Simulation summary

Crystal & Space group & Theory & Lattice parameter along the a axis [Å] & Cell length b [Å] & c lattice constant [Å] & Mass density [g/cm³] & Nearest-neighbor distance averaged over all atoms [Å] & Conventional unit-cell parameter β [°] \\
\hline
LaAlGeO5 & C2/c & DFT-HSE06 & 6.683 & 8.892 & 6.902 & 5.529 & 1.839 & 111.1 \\